amorphous SiO2 slab bearing 4.1 OH per square nanometer of surface, band of the symmetric Si-Cl stretch of Cl bonded to Si (one mode per cell) at the reacting site after the step O-H* + SiHCl3 → O-SiHCl2* + HCl, 1.5 nm² cell; PBEsol (remark: not checked against measurements; one small patch, and a learned potential made the glass; the product may have lower forms; less sure, as it couples to atoms that were held; rough, from few k-points); infrared intensity per cell, sum of the two in-plane polarizations: 93 km/mol
bare Mo(110), band of the bend of SiH bonded to three Mo (the lower in wavenumber of 2 such; one mode per cell) at the reacting site after the step SiH3(NiPr2) → SiH3* + NiPr2*, 1.1 nm² cell; rev-vdW-DF2 (remark: not checked against measurements; the product may have lower forms); absolute IR intensity A per cell (E-field perpendicular to the surface): 1.4 km/mol
β-Si3N4(0001) surface terminated with 6.0 NH2 and 6.0 NH per nm², band of the antisymmetric Si-N stretch of NH bonded to two Si (one mode per cell) at the reacting site before the step N-H* + HfCl4 → N-HfCl3* + HCl, 1.5 nm² cell; r2SCAN+rVV10 (remark: not checked against measurements; less sure, as it couples to atoms that were held); absolute IR intensity A per cell (E-field perpendicular to the surface): 2.7 km/mol
Si(001)-(2×1) surface terminated with hydrogen except at the reaction site, band of the antisymmetric deformation of CH3 bonded to Si (2 modes per cell) at the reacting site after the step SiH3CH3(g) → SiH3* + CH3* (at the two atoms of one dimer (bare Si and bare Ge)), 2.4 nm² cell; rev-vdW-DF2 (remark: not checked against measurements; the product may have lower forms); absolute IR intensity A per cell (E-field perpendicular to the surface): 0.9 km/mol
amorphous InGaZnO4 slab bearing 6.9 OH per square nanometer of surface, band of the bend of OH bonded to Ga and In (the lower in wavenumber of 2 such; one mode per cell) at the reacting site after the step O-H* + Si(OEt)4 → O-Si(OEt)3* + EtOH, 1.2 nm² cell; PBEsol (remark: not checked against measurements; one small patch, and a learned potential made the glass; the product may have lower forms; less sure, as it couples to atoms that were held; rough, from few k-points); infrared intensity per cell, sum of the two in-plane polarizations: 27 km/mol
aminated monoclinic HfO2(001) bearing 3.8 μ-NH2 and 3.8 μ-OH per nm², band of the symmetric N-H stretch of NH2 bonded to two Hf (one mode per cell) at the reacting site before the step N-H* + SiMe3(NMe2) → N-SiMe3* + HNMe2, 1.1 nm² cell; PBEsol (remark: not checked against measurements); absolute IR intensity A per cell (E-field perpendicular to the surface): 1.7 km/mol
germanium (100)-(2×1) surface with one OH group and one hydrogen atom per dimer and the groups lined up on one side of the row, band of the torsion of OH bonded to Ge (the higher in wavenumber of 2 such; one mode per cell) at the reacting site after the step O-H* + SiMe3(NMe2) → O-SiMe3* + HNMe2, 1.3 nm² cell; r2SCAN+rVV10 (remark: not checked against measurements; the product may have lower forms); absolute IR intensity A per cell (E-field perpendicular to the surface): 1.9 km/mol
adsorbate-free Ru(0001), band of the rock of CH3 bonded to In (the higher in wavenumber of 2 such; one mode per cell) at the reacting site after the step InMe3 → InMe2* + Me*, 1.0 nm² cell; rev-vdW-DF2 (remark: not checked against measurements; the product may have lower forms); absolute IR intensity A per cell (E-field perpendicular to the surface): 22 km/mol